DFT results

[r²SCAN] GaO8RbSb2Zn (space group P4_2/m, no. 84): atomic volume = 13 Å3/atom